Computed values

Compound; Space group; Case; Method; Remark; Surface energy [J/m2]
orthorhombic PtAu₄Ag(010); Cmc2₁; 22.1 Å slab; PBEsol; doubtful: the cells may differ in a second way, such as a distortion that only some of them made, so their differences needn't come from the stated change; 1.25
CsO4Br; I41/amd; (001) surface, 14.8 Å film; r2SCAN; -; 0.11
Na2SrO2; P-3m1; (11-20) surface, 9.4 Å film; TM; doubtful: it includes the strain energy of another functional's geometry; 1.01
AgSn5; Cmmm; (100) surface, 10.0 Å film; PBEsol; -; 0.39
tetragonal CsKPdH₂(110); I4mm; 12.0 Å slab; r2SCAN; -; 0.17
Ti2Ta2C3; C2/m; (001) surface, 15.5 Å film; rMS-RPBEl; doubtful: it includes the strain energy of another functional's geometry; 2.27
orthorhombic Zr₂TiN(100); Immm; 6.6 Å slab; PBEsol; -; 2.44
Ca4La2As3O2; I4/mmm; (101) surface, 13.3 Å film; SevenNet-0 (machine-learned potential); -; 0.50
tetragonal CaHf₄Zn₅(110); P4/mmm; 9.4 Å slab; PBEsol; -; 1.55
tetragonal Ca₄Mg(110); P4̄2₁c; 9.9 Å slab; HSE06; doubtful: it includes the strain energy of another functional's geometry; 0.49
trigonal MgCd₂HgTe₄(112̄0); P3m1; 11.5 Å slab; MACE-MPA-0+D3(BJ) (machine-learned potential); -; 0.32
YAu2Al2; I4/mmm; (100) surface, 6.1 Å film; r2SCAN; -; 1.45
tetragonal Hf₃TiPd₂(110); P4mm; 6.8 Å slab; MACE-MPA-0 (machine-learned potential); -; 1.68
tetragonal ScZrRuCo(110); P4mm; 4.5 Å slab; PBEsol; -; 1.94
tetragonal Hf₂Ge(101); I4/mcm; 8.2 Å slab; PET-OMAD-S (machine-learned potential); -; 2.02
orthorhombic Zn₂Ga₃Al₃(010); Immm; 9.9 Å slab; r2SCAN; -; 0.79
orthorhombic La₂NiS(001); Cmcm; 8.2 Å slab; HISS; doubtful: it includes the strain energy of another functional's geometry; 1.03
Ta5W; Cmmm; (010) surface, 6.9 Å film; PET-OMAD-S (machine-learned potential); -; 2.55
tetragonal TiPd₄Ni₃Ge₄(001); P4̄2m; 19.2 Å slab; r2SCAN; doubtful; 0.88
monoclinic ZrNbNO₃(100); P2₁; 10.0 Å slab; r2SCAN; -; 1.36
tetragonal YCu₄As₂(100); P4₂/mnm; 11.0 Å slab; PBEsol; -; 1.20
rhombohedral LaHfAs₂(101̄0); R3̄m; 9.2 Å slab; PBEsol; -; 1.57
Fe4Pt3Pd2; C2/m; (001) surface, 7.7 Å film; r2SCAN+rVV10; -; 2.41
Fe2PtNi; I-4m2; (100) surface, 7.3 Å film; HSE06; doubtful: it includes the strain energy of another functional's geometry; 1.94
hexagonal trititanium aluminide(101̄0); P6₃/mmc; 9.9 Å slab; rVV10; doubtful: it includes the strain energy of another functional's geometry; 2.24
cubic MgAuIn(110); F4̄3m; 11.4 Å slab; LDA; doubtful: it includes the strain energy of another functional's geometry; 1.06
monoclinic IrBiSe(001); P2₁/c; 9.5 Å slab; BEEF-vdW; doubtful: it includes the strain energy of another functional's geometry; 0.62
LaSbP2; Cm; (010) surface, 4.0 Å film; LAK; doubtful: it includes the strain energy of another functional's geometry; 0.47
cubic YFeF₆(001); Fm3̄m; 12.3 Å slab; PBEsol; -; 0.57
tetragonal Zr₈Au(110); I4/mmm; 13.5 Å slab; HSE06; doubtful: it includes the strain energy of another functional's geometry; 1.78
rhombohedral Sc₂SiTe(101̄0); R3̄m; 5.7 Å slab; HSE06; doubtful: it includes the strain energy of another functional's geometry; 1.22
trigonal Ti₃TaAl₂C₂(112̄0); P3m1; 4.6 Å slab; PET-OMat-S (machine-learned potential); -; 2.43